First-principles data

PBE gives rhombohedral CdInAlO4 (No. 160) a hole mass (harmonic mean over directions) of 2.850 m_e.
r²SCAN+D4 predicts that hexagonal Cd5ZnO6 (No. 187) (remark: doubtful) has a density of states within about 0.4 eV of the Fermi level of 0.026 states/eV per atom.
PBE predicts that PtPdFe2 (C2/m) has a density of states within about 0.2 eV of the Fermi level of 0.798 states/eV per atom, a mean Fermi velocity of 3.593 10⁵ m/s, a spin polarisation near the Fermi level of -59.33 % and a largest spin moment on one atom of 2.901 μB.
PBE0@PBE predicts that trigonal ordered GaSe0.25S0.75 (No. 156) (biaxially strained by -0.75% in the (0001) plane) has a calculated band gap of 2.85 eV.
PBE predicts that hexagonal TaVN2 (No. 187) (remark: without LO-TO splitting) has a top optical phonon of 633 cm⁻¹.
PET-MAD-S 1.6 (machine-learned potential) predicts that orthorhombic GaIn2N3 (No. 63) has an energy of formation of -0.12 eV per atom.
r²SCAN gives hexagonal AlPN2 (No. 187) (constrained to the AlBN2 lattice) a density of states within about 0.2 eV of the Fermi level of 0.301 states/eV per atom and a mean Fermi velocity of 7.157 10⁵ m/s.
PBE gives monoclinic ordered Si0.5Ge0.5O2 (No. 4) (biaxially strained by -3% in the (001) plane) a volume of 15.4 Å³ per atom.
LDA gives tetragonal Pb2HfTiO6 (No. 123) (at 2.5 gigapascals) a volume of 12.5 Å³ per atom.
HSE06@PBE gives rhombohedral GeTe a calculated band gap of 0.63 eV. As measured, it has an optical gap of 0.8 eV (crystalline, approximate absorption edge, probably Burstein-shifted above the true gap).
PBEsol+U predicts that orthorhombic RbLuTi2O6 (No. 38) has a mean electron mass of 1.64 electron masses.
PBE gives hexagonal Ti2Mn2GaC3 (No. 194) a largest spin moment on one atom of 1.790 μB.
PBE+D3(BJ) predicts that trigonal TiPtSSe3 (No. 156) has an energy of formation of -0.78 eV per atom.
PBEsol predicts that Mg4SSe2Te (Pm) has a calculated band gap of 1.93 eV.
PBEsol predicts that a two-dimensional structure of MoVS4 has a density of states within about 0.2 eV of the Fermi level of 0.382 states/eV per atom.
EAM (force field) predicts that tetragonal Fe2Pt3Pd3 (No. 115) has a bulk modulus of 247 GPa.